DFT results

The 13 non-hydroxyl O atoms (those within 4 Å of the defect) at interstitial H (charge -1; as a hydroxyl; nearest metals Ga at 2.6 Å, Ga at 2.6 Å, Zn at 3.1 Å, Zn at 3.1 Å and Zn at 3.2 Å) in non-crystalline InGaZnO4 formed by cooling at 3 kelvin per picosecond was studied in DFT-r2SCAN (remark: not checked against measurements; a learned potential made the glass; metals trap two of the electrons, and in HSE06 such forms are almost never as stable as charge +1; includes a lasting rearrangement of the glass; without the cell's charged background, about 0.2 eV higher per unit of positive charge), where its mean O 1s binding energy shift in the initial-state approximation, relative to the same atoms without the defect equals -0.01 eV.